F-43m ZnTe(110) on P42/mnm MgH2(110) by r2SCAN+rVV10 -> W_sep 0.340 J/m², shortest film–substrate distance 1.71 angstrom, interfacial dipole 0.678 eV
cubic BaTe (100)/cubic Sc2O3 (100) by r2SCAN+rVV10 -> W_sep 0.945 J/m², shortest film–substrate distance 2.42 angstrom, interfacial dipole 0.712 eV
monoclinic GeS2 (001)/hexagonal ZnO (10-10) by r2SCAN+rVV10 -> W_sep 0.460 J/m², shortest film–substrate distance 2.57 angstrom, interfacial dipole -0.290 eV
bcc Ta (110)/fcc Pd (100), coincidence cell 4 by r2SCAN+rVV10 -> W_sep 5.96 J/m², shortest film–substrate distance 2.58 angstrom, contact potential difference -0.196 eV
trigonal Ti2O (10-10)/orthorhombic P2O5 (100) by r2SCAN+rVV10 (remark: this method failed a lab check: work of separation) -> W_sep 2.64 J/m²
R-3m Al4C3(0001) on P63/mmc InGaO3(0001) by r2SCAN+rVV10 -> W_sep 1.25 J/m², shortest film–substrate distance 1.88 angstrom, interfacial dipole 0.563 eV
orthorhombic NbB (010)/c-BN (100) by r2SCAN+rVV10 (remark: this method failed a lab check: work of separation) -> W_sep 4.41 J/m²
hexagonal MoN (11-20)/body-centered tetragonal In (101) by r2SCAN+rVV10 -> W_sep 2.02 J/m², shortest film–substrate distance 2.29 angstrom, contact potential difference 0.0883 eV
AcTe2Se (2L) by r2SCAN+rVV10 (remark: this method failed a lab check: work of separation) -> work of separation W_sep 0.353 J/m²
tetragonal ZrO2 (001)/tetragonal Rb2CaH4 (001) by r2SCAN+rVV10 -> W_sep 0.352 J/m², shortest film–substrate distance 1.99 angstrom, interfacial dipole 1.46 eV
F-43m GaN(110) on F-43m ZnS(110) by r2SCAN+rVV10 -> W_sep 0.869 J/m², shortest film–substrate distance 2.03 angstrom, interfacial dipole -0.460 eV
L12 NbIr3 (111)/cubic LuMg (111) by r2SCAN+rVV10 -> W_sep 4.04 J/m², shortest film–substrate distance 2.71 angstrom, contact potential difference 2.50 eV
hexagonal GaN (10-10)/zircon-type GdVO4 (110) by r2SCAN+rVV10 -> W_sep 1.02 J/m², shortest film–substrate distance 1.87 angstrom, interfacial dipole -0.780 eV
hexagonal AlN (10-10)/tetragonal SnO2 (100), coincidence cell 2 by r2SCAN+rVV10 -> W_sep 1.93 J/m², shortest film–substrate distance 1.72 angstrom, interfacial dipole -0.677 eV
L21 Co2FeAl (100)/orthorhombic CaZrO3 (010), coincidence cell 2 by r2SCAN+rVV10 (remark: this method failed a lab check: work of separation) -> W_sep 2.20 J/m²
cubic ScS (100)/hexagonal Ti5Si3 (10-10) by r2SCAN+rVV10 -> W_sep 2.24 J/m², shortest film–substrate distance 2.44 angstrom, contact potential difference -0.689 eV
orthorhombic HfSi (110)/hexagonal AlN (10-10), coincidence cell 2 by r2SCAN+rVV10 (remark: this method failed a lab check: work of separation) -> W_sep 2.13 J/m²
cubic RbCl (110)/orthorhombic Ag3PS4 (100), coincidence cell 3 by r2SCAN+rVV10 -> W_sep 0.381 J/m², shortest film–substrate distance 2.48 angstrom, interfacial dipole -1.52 eV
P63/mmc MoS2(0001) on P63/mmc Al5C3N(0001) by r2SCAN+rVV10 -> W_sep 0.774 J/m², shortest film–substrate distance 2.59 angstrom, interfacial dipole 0.856 eV
bcc Cs (110)/rhombohedral B (11-20), coincidence cell 2 by r2SCAN+rVV10 (remark: this method failed a lab check: work of separation) -> W_sep 1.06 J/m²
cubic NaBr (100)/tetragonal CdGeAs2 (100) by r2SCAN+rVV10 -> W_sep 0.333 J/m², shortest film–substrate distance 3.04 angstrom, interfacial dipole -0.388 eV
cubic BaSe (100)/palmierite-type Ba3V2O8 (01-12) by r2SCAN+rVV10 -> W_sep 0.524 J/m², shortest film–substrate distance 2.62 angstrom, interfacial dipole 0.572 eV
WC-type ZrTe (10-10)/cubic ZnS (110), coincidence cell 2 by r2SCAN+rVV10 (remark: this method failed a lab check: work of separation) -> W_sep 0.362 J/m²
Ir (001)/ScPO4 (100) interface by r2SCAN+rVV10 (remark: this method failed a lab check: a work of adhesion's change between two substrates) -> W_sep 1.06 J/m², work of adhesion (capped at twice the metal surface energy) 1.06 J/m², equilibrium contact angle 135 °